[B3LYP-D4/C-PCM] first transition state in the aqueous cleavage of the Si-C bond of Si(OH)3-CH3 (a cluster model of a low-k organosilicate) by F⁻, 1 further explicit water, etchant at 1 mol/L, associative path; at this point: Si-F forms: Si–C distance to the leaving group = 1.863 Å, imag. freq. (abs. value) = 155 cm-1, length of the partially formed Si-F bond = 2.177 Å, angle between the incoming and leaving groups at the reaction center = 85 °
[ωB97X-D3(BJ)] transition state of the gas-phase reaction Mo(MeCp)(CO)(NO) + Si(CH3)(OSiH3)3 → Mo(Si(OSiH3)3)(MeCp)(CH3)(CO)(NO), singlet path; second reactant: a molecular model of a methyl; surface modeled: a low-k organosilicate: breaking silicon–carbon bond distance = 1.94 Å, MBO of the breaking Si–C bond = 0.87, r_Mo–Si (forming bond) = 2.79 Å, Mayer bond order of the forming Mo-Si bond = 0.30, r_Mo–C (forming bond) = 2.46 Å, Mayer bond order of the forming Mo-C bond = 0.37
[ωB97X-D3(BJ)] the transition state of the gas-phase ligand exchange Al(CH3)2Cl + SiF4 → Al(CH3)ClF + SiF3CH3, singlet path: r_Si–C (forming bond) = 2.29 Å, Mayer bond order of the forming Si-C bond = 0.52
[B3LYP-D4/C-PCM] second transition state in the aqueous cleavage of the Si-C bond of SiF3-CH2OH (a cluster model of a low-k film, as made or after a plasma) by HF, 3 further explicit waters, etchant at 1 mol/L, associative path; at this point: Si-O forms, Si-C breaks and 3 H transfers: Si–C distance to the leaving group = 2.090 Å, imag. freq. (abs. value) = 1204 cm-1, length of the partially formed Si-O bond = 2.886 Å, angle between the incoming and leaving groups at the reaction center = 62 °